First-principles data

Calculations on a gain peak (mostly the C-H stretch of CH bonded to two C and O) in the infrared difference spectrum (after less before, reacting groups only, field normal to the surface, 20 cm-1 line width) of the step O-HfCl3* + iPrOH → O-HfCl2(OiPr)* + HCl (earlier: HfCl4 binds at O-H and loses Cl as HCl) on (101) surface of α-cristobalite SiO2 with 4.9 Q³ silanols/nm² (1.6 nm² cell) with r2SCAN+rVV10 (remark: such values missed their lab check in r2SCAN+rVV10; the product may have lower forms) yield a wave number (harmonic) of 2998 cm-1.